DFT results

amorphous SiO2 with 4.1 OH per nm², MoOF4 adsorbed on a full inhibitor layer of acetic acid (bound by AcOH + OH* → C2H3O2* + H2O; 3.4 per nm²), 1.45 nm² cell by r²SCAN+rVV10 (remark: not checked against measurements; one patch of a glass that a learned potential made; the slab has a lower form) => E_ads of the molecule (negative = bound) -1.13 eV